{"formula": "AcNaTe2", "sg": "P63/mmc, No. 194", "xc": "HSE06", "calculated band-gap energy [eV]": 2.16}
{"formula": "AgLiPtSb", "sg": "F-43m, No. 216", "xc": "HSE06", "E_form [eV/atom]": -0.45}